First-principles data

| crystal | symmetry | functional | ratio of absorption cross-section to particle volume for a small sphere suspended in water at wavelengths of 400 to 700 nm [μm²/μm³] | ratio of absorption cross-section to particle volume for a small sphere suspended in water at wavelengths of 700 to 1350 nm [μm²/μm³] |
|---|---|---|---|---|
| CaRhIrAl2 | P4/nmm | DFT-r2SCAN | 16 | 5.3 |
| CsCl-type CaHg | - | DFT-r2SCAN | 41 | 4.3 |